{"formula": "CoGe₂", "sg": "Fm3̄m", "xc": "r2SCAN", "CIELAB lightness": 76, "CIELAB a*": -9, "b* coordinate in CIELAB colour space": 1, "C* value in CIELAB color space": 9}
{"formula": "Ag₂Sc₃La", "sg": "P4/mmm", "xc": "r2SCAN", "V/N [Å3/atom]": 23.5}
{"formula": "ordered LaIr₂Sb₀.₅As₁.₅", "sg": "P4̄m2", "xc": "r2SCAN", "ratio of absorption cross-section to particle volume for a small sphere suspended in water at wavelengths of 400 to 700 nm [μm²/μm³]": 14, "ratio of absorption cross-section to particle volume for a small sphere suspended in water at wavelengths of 700 to 1350 nm [μm²/μm³]": 5.8}
{"formula": "Sr2CrN3", "sg": "Cmcm", "xc": "r2SCAN", "magnetization M [μB/atom]": 0.07}
{"formula": "CuHf₃", "sg": "P4/mmm", "xc": "r2SCAN", "unscreened Drude plasma energy [eV]": 3.06, "lowest unscreened intraband plasma energy over electric-field directions [eV]": 2.44, "ħω of the lowest plasmon [eV]": 8.83, "negative of the ratio of the real to the imaginary part of the permittivity at 633 nm": 0.18, "fraction of incident sunlight absorbed by an opaque specimen [%]": 39, "fraction of daylight transmitted by a 10-nm-thick film [%]": 23}
{"formula": "Sn₃GaIn₃", "sg": "P1̄", "xc": "r2SCAN", "number of electrons in occupied 4p states per Ga atom": 1.9, "E_F-referenced center of mass of the occupied Ga 4p partial DOS [eV]": -3.51, "number of electrons in occupied 5s states per Sn atom": 1.5, "E_F-referenced center of mass of the occupied Sn 5s partial DOS [eV]": -6.77, "number of electrons in occupied 5p states per Sn atom": 2.4, "E_F-referenced center of mass of the occupied Sn 5p partial DOS [eV]": -2.94}
{"formula": "L12 AuPd₃", "sg": "Pm3̄m", "xc": "r2SCAN", "V/N [Å3/atom]": 15.6}
{"formula": "Ba₃Sb₄O", "sg": "P2₁/c", "xc": "r2SCAN+rVV10", "formation energy per atom [eV atom⁻¹]": -1.41}
{"formula": "ordered K₀.₂₅Na₀.₇₅CdF₃", "sg": "Im3̄", "xc": "r2SCAN", "m_e* (DOS) [m_0]": 0.51, "N_c at 300 K [cm^-3]": 9.1e+18, "energy distance from the lowest conduction band to the next [eV]": 3.78, "m_h [m_0]": 1.7, "density-of-states mass m_d* for holes [m_0]": 6.4, "VB effective density of states at 300 K [cm^-3]": 4e+20}
{"formula": "C3BiH9", "sg": "P-1", "xc": "r2SCAN+rVV10", "average Bader volume per C atom [Å^3]": 13.1, "average Bader volume per Bi atom [Å^3]": 31.5, "average Bader volume per H atom [Å^3]": 7.1}
{"formula": "La4N2Se3", "sg": "C2/m", "xc": "r2SCAN+rVV10", "E above hull [meV atom⁻¹]": 20, "E_coh per atom [eV atom⁻¹]": 5.99, "density [g/cc]": 5.96}
{"formula": "BaO₁₀", "sg": "P4/mmm", "xc": "r2SCAN+rVV10", "number of electrons in occupied 5p states per Ba atom": 5.9, "centroid of the occupied Ba 5p PDOS (E_VBM = 0) [eV]": -12.84, "number of electrons in occupied 2p states per O atom": 3.9, "centroid of the occupied O 2p PDOS (E_VBM = 0) [eV]": -5.86}